Computed values

Si2N2O (Cmc21), Sb on Si's site, charge 0, spin 1/2, about C1 symmetry, nucleus: Si with 1 O at 1.63 Å and 3 N at 1.69 to 1.72 Å, 3.07 Å from the atom with the most spin
functional: DD-PBE0 on HSE06 geometries
net spin within the atom's Voronoi cell: 0.005 electrons

OH-terminated α-cristobalite SiO2(101) with 4.9 single Si-OH groups per nm², band of the O-H stretch of OH bonded to Hf (the lower in wavenumber of 2 such; one mode per cell) at the reacting site after the step Hf-O-H* + SiCl4 → Hf-O-SiCl3* + HCl (earlier: HfCl4 binds at O-H and loses Cl as HCl, then H2O replaces the grafted group's Cl with OH, releasing HCl (three times)), supercell cross-section 1.6 nm²
functional: DFT (PBEsol)
remark: the product may have lower forms
average bond length for the stretching mode: 0.972 Å

rutile titanium(IV) oxide, silicon dopant on an oxygen site
functional: DFT (r2SCAN)
QTAIM charge of the Si atom with the defect in the +6 charge state: 3.33 e

gallium mononitride (No. 186), ordered alloy with aluminum at a site fraction x = 1/4 on the gallium sublattice, B4 parent lattice, cell formula Ga3AlN4, cell symmetry P3m1, total charge 0, complete (0001) planes of Al, [0001] tensile test under uniaxial stress conditions
functional: DFT (r2SCAN)
transverse strain ε⊥ orthogonal to [2-1-10] and the load under an applied tensile strain of 14%: -1.3 %
transverse strain ε⊥ orthogonal to [2-1-10] and the load under an applied tensile strain of 14.5%: -1.2 %
transverse strain ε⊥ orthogonal to [2-1-10] and the load under an applied tensile strain of 15%: -1.2 %
transverse strain ε⊥ orthogonal to [2-1-10] and the load under an applied tensile strain of 15.6%: -1.2 %
transverse strain ε⊥ orthogonal to [2-1-10] and the load under an applied tensile strain of 16.2%: -1.1 %
transverse strain ε⊥ orthogonal to [2-1-10] and the load under an applied tensile strain of 17.5%: -0.9 %

gas-phase reaction GaMe2(OtBu) → GaMe2(OH) + Me2C=CH2
functional: transition-state theory on ωB97M(2)//PBE0-D3(BJ)
remark: not checked against measurements
log10 of the high-pressure-limit unimolecular rate constant k∞ in s⁻¹ at 200 °C: -14.1
log10 of the high-pressure-limit unimolecular rate constant k∞ in s⁻¹ at 300 °C: -9.2
log10 of the high-pressure-limit unimolecular rate constant k∞ in s⁻¹ at 400 °C: -5.8

w-AlN with 25% La on the cation sublattice, ordered as complete columns parallel to c, no applied stress or strain, Al36La12N48 cell, mono-domain
functional: DFT (LDA)
remark: not checked against measurements
33 component of the piezoelectric stress tensor e: 0.96 C/m²
31 component of the piezoelectric stress tensor e: -0.45 C/m²
15 component of the piezoelectric stress tensor e: -0.57 C/m²
e31,f piezoelectric coefficient of a substrate-clamped film: -0.70 C/m²

bare W(100) surface, one impact of a neutral 8 eV He atom, normally incident, aimed 0.42 Å from a top-layer W atom and 1.76 Å from one 1.5 Å deep, substrate temperature 0 K, depths relative to the highest substrate atom, negative above it
functional: r2SCAN molecular dynamics
remark: one trajectory, not a mean
depth z of the projectile 20.2 fs into the simulation: -1.82 Å
depth z of the projectile 23.7 fs into the simulation: -2.35 Å
depth z of the projectile 27.1 fs into the simulation: -2.89 Å
depth z of the projectile 30.6 fs into the simulation: -3.43 Å
depth z of the projectile 34 fs into the simulation: -3.97 Å

gaseous Ti(SiH3)Cl3, name: trichloro(silyl)titanium
functional: ωB97M-V//ωB97X-D3(BJ)
cation energy change on optimisation from the neutral molecule's geometry (cation isomerises): -2.19 eV
energy of the relaxed anion relative to the anion at the neutral geometry: -0.57 eV